Calculated properties

When Pt3Bi2Se2 in I213 (r2SCAN structure) is calculated with hybrid DFT (HSE06), the Sharvin conductance per unit area through the (001) plane is 0.233 ×10¹⁵ S/m², the Sharvin conductance per unit area through the (110) plane is 0.228 ×10¹⁵ S/m² and the Sharvin conductance per unit area through the (111) plane is 0.230 ×10¹⁵ S/m².
When one impact of a neutral 36 eV Ar atom on graphite (0001) substrate (incident perpendicular to a 0 K slab, targeted 0.1 Å from the middle of the widest opening between the top atoms, undeflected path passing 1.32 Å from one top C atom and 1.36 Å from another, depths positive below and negative above the uppermost host atom) is calculated with r2SCAN molecular dynamics (remark: one trajectory, not a mean), the instantaneous separation r between the projectile and its nearest neighbour at 59.1 fs is 2.75 angstrom, the instantaneous separation r between the projectile and its nearest neighbour at 76.5 fs is 2.92 angstrom, the instantaneous separation r between the projectile and its nearest neighbour at 92.1 fs is 3.28 angstrom and the instantaneous separation r between the projectile and its nearest neighbour at 107.7 fs is 3.80 angstrom.
When the reaction HBr(g) → HBr(surface, split or whole) on previously adsorbate-free (110) face of rutile-structure TiO2 loaded with 7.8 HBr per square nanometer (in-plane supercell area: 1.15 nm2) is calculated with r2SCAN+rVV10 (remark: not checked against measurements; sensitive to the slab's thickness), the mean ΔE_rxn from zero up to this coverage is -0.80 eV and the ΔEr averaged over the coverage interval starting at 5.2 nm⁻² and ending at this coverage is -0.42 eV.
We ran LAK on r2SCAN geometries on an O atom (bonded to 1 In, 1 Ga and 1 Zn at 1.85 to 2.07 Å) in amorphous indium gallium zinc oxide with an atomic ratio of In:Ga:Zn = 2:3:1 (defect-free, melt-quenched sample 2) (remark: such values missed their lab check; a learned potential made the glass) and found that its ¹⁷O quadrupole coupling C_Q (eQV_zz/h) is 6.10 MHz.
When O2 adsorbed on the (111) face of rhodium with an existing adlayer of 1.3 acac/nm² (1.57 nm² cell, acac: acetylacetonate) is calculated with r2SCAN+rVV10//rev-vdW-DF2 (remark: the same calculation in rev-vdW-DF2 missed its lab check on clean surfaces; the slab's lower magnetic state isn't used), the adsorption energy, with more negative values meaning stronger binding is -1.79 eV.
We ran r2SCAN on r2SCAN+rVV10 geometries on an F atom (in C2F3O2; bonded to C; one of 3 alike) of reacted CF3COOH (split into C2F3O2 (on Si) and H (on O)) on dried amorphous SiO2, with strained, exposed Si and 1.4 free OH per nm² (coverage 0.69 per nm²) (remark: one small patch, and a learned potential made the glass; the surface is metastable, as it has a lower form; other products may be lower) and found that its Bader effective charge of fluorine in the ground state is -0.66 e, its Bader charge on F in the core-hole state, including the charge of the hole is 0.08 e and its number of electrons gained by the adsorbate on core-hole formation from Bader analysis, which overestimates the charge transfer is 0.06.
When wz-GaN:Li,P with 4.17% Li and 4.17% P as percentages of all cation sites (zero external stress, random alloy modelled by one Ga44Li2P2N48 SQS) is calculated with hybrid DFT (HSE06) (remark: not checked against measurements), the unit-cell edge length a is 3.173 angstrom and the unit-cell parameter c is 5.160 angstrom.
We ran r2SCAN+rVV10 on Ce-doped m-HfO2 (P21/c), 12.5 cat% Ce (zero external stress, random alloy modelled by one Hf28Ce4O64 SQS) (remark: not checked against measurements) and found that its bulk modulus K (VRH) is 164 GPa and its shear modulus (Voigt–Reuss–Hill average) is 85 GPa.
When the reactant complex (RC) for the abstraction ZrCl4(g) + SiH3(g) → ZrCl3(g) + SiH3Cl(g) (multiplicity = 2) is calculated with r2SCAN-D4//ωB97X-D3(BJ) (remark: not checked against measurements), the H(298 K) − ΣH(free reactants, 298 K) is -22.8 kJ mol⁻¹.
We ran HSE06 on r2SCAN geometries on an O atom (bonded to 2 In and 2 Zn; 3.55 Å from the defect) at an O vacancy holding one H (charge +1; as H on metal; the missing O was bonded to 1 In and 2 Zn; nearest metals Zn at 1.9 Å, In at 2.0 Å, Zn at 2.0 Å, In at 3.2 Å and Zn at 3.3 Å) in amorphous In-Zn oxide (In:Zn = 1:2) (remark: such values missed their lab check; a learned potential made the glass) and found that its ¹⁷O quadrupole coupling C_Q (eQV_zz/h) is 5.56 MHz.
We ran PBE0-D3(BJ) on the gas-phase reaction RuHF2 → RuF + HF and found that its transition-state imaginary wavenumber (magnitude) is 896 cm-1, its TS Ru-H bond distance (cleaving bond) is 1.717 angstrom, its TS Ru-F bond distance (cleaving bond) is 2.063 angstrom and its length of the incipient F-H bond at the first-order saddle point is 1.157 angstrom.
We ran ωB97X-D3(BJ) on the transition state for conversion of Ga(CH3)3 and H2O2 into Ga(CH3)2(OOH) and CH4 by homogeneous vapor-phase protonolysis (reaction path with 2S+1 = 1) and found that its bond-forming H···C distance is 1.44 angstrom and its Mayer bond order of the forming H-C bond is 0.43.
We ran ωB97M-V/C-PCM//B3LYP-D4 on HF2⁻-mediated Si–Ge bond scission in the SiGe model cluster SiH2(GeH3)-GeH3 in water (explicit solvation by 3 further H2O, 1 mol dm⁻³ etchant, by an associative mechanism) (remark: this method missed its lab check; no saddle was found, so a constrained structure stands in for it) and found that its Gibbs energy at 25 °C of the second transition state, where the silicon–germanium bond breaks, referenced to infinitely separated reactants is 77.9 kJ mol⁻¹.
We ran hybrid DFT (HSE06) on a C–C defect pair (C_{O}–C_{O}) in monoclinic hafnium oxide in P21/c (charge +1, spin 1/2, on the O site with 3 Hf at a mean 2.08 Å and the O site with 3 Hf at a mean 2.08 Å, about C1 symmetry, nucleus: O with 4 Hf at 2.15 to 2.26 Å, 2.98 Å from the atom with the most spin) and found that its ¹⁷O Fermi contact term is -4.97 MHz, its ¹⁷O anisotropic hfi parameter (A∥ − a)/2 is -2.93 MHz, its ¹⁷O nuclear quadrupole coupling e²Qq/h is 0.49 MHz, its η is 0.40, its N↑ − N↓ in the atom's Voronoi cell is 0.022 electrons and its PAW-sphere s spin population of the atom is 0.001 electrons.
When a single Ta adatom at a B step (with a triangular microfacet) of Cu(111) is calculated with transition-state theory on PBEsol with r2SCAN+rVV10's prefactor (remark: the same calculation in r2SCAN+rVV10 missed its lab check on barriers; the adatom is metastable, as it's lower once it enters or rearranges the surface; functionals disagree on its spin; the prefactor is assumed, and may be tenfold off; only a scale, as the barrier is under 3 kT), the per-path rate constant for interlayer exchange down the step at 25 °C is 3.4e+11 s⁻¹, the per-path rate constant for interlayer exchange down the step at 100 °C is 4.6e+11 s⁻¹, the per-path rate constant for interlayer exchange down the step at 250 °C is 6.5e+11 s⁻¹ and the per-path rate constant for interlayer exchange down the step at 400 °C is 7.9e+11 s⁻¹.
When the coherent twin boundary through the anions on (111) in magnesium oxide in Fm-3m is calculated with PBEsol on r2SCAN geometries (remark: not checked against measurements), the fault energy per unit area is 661 mJ/m².